GeC2O6 in C2 was studied in MACE-MPA-0 (machine-learned potential), where its volume equals 9.6 Å³/atom.
IrTaBa2O6 in P4/mmm was studied in MACE-MPA-0 (machine-learned potential), where its volume equals 14.1 Å³/atom.
Within PET-MAD-S 1.6 (machine-learned potential), ZnCdMg2Se4 in Pm (-2% axial strain in the [100] direction) is found to have a volume of 25.8 Å³/atom.
Pb2ZrTiO6 (lead zirconate titanate 50/50) in R3m (-1% axial strain in the [0001] direction) was studied in PET-MAD-S 1.6 (machine-learned potential), where its volume equals 13.4 Å³/atom.
Within SCAN, VTaN2 in P-6m2 is found to have a volume of 9.7 Å³/atom.
GaAlSb2 in R3m was studied in PET-MAD-S 1.6+D3(BJ) (machine-learned potential), where its volume equals 28.8 Å³/atom.
Within DFT (PBE), TaNb in Pm-3m is found to have a volume of 18.2 Å³/atom.
Within DFT (PBEsol), InSc2Y3N6 in Cm (+1% equibiaxial strain in (001)) is found to have a volume of 13.2 Å³/atom.